DFT results

a-InGaZnO4 (low density, 5.53 g/cc), O atom (bonded to 2 Ga and 1 Zn; 3.64 Å from the defect) at an O vacancy (charge +2; the missing O was bonded to 1 Ga and 3 Zn; nearest metals Ga at 2.3 Å, Zn at 2.6 Å, Zn at 3.1 Å, Zn at 3.5 Å and Ga at 3.6 Å) by r2SCAN meta-GGA (remark: such values missed their lab check; a learned potential made the glass) -> quadrupole coupling C_Q of ¹⁷O 5.06 MHz, field-gradient asymmetry η 0.37